DFT results

At the B3LYP-D4/C-PCM with 12 explicit outer waters level, the aqueous [In(C$_5$H$_{10}$NO$_2$S)(H$_2$O)$_4$]²⁺ ion (pentagonal bipyramidal, singlet, ligand bound by 1 amine N, 1 carboxyl O and 1 thioether S; ligand, in any protonation state: L-methioninate) shows an average In–O(carboxyl) bond length of 2.271 Å, an average In–N(amine) bond length of 2.305 Å, a mean bond length from In to the ligand's thioether S of 2.706 Å, a mean In–O(water) bond distance of 2.266 Å, a number of H-bonds donated by the solute to the outer waters of 9 and a number of H-bonds accepted by the solute from the outer waters of 3.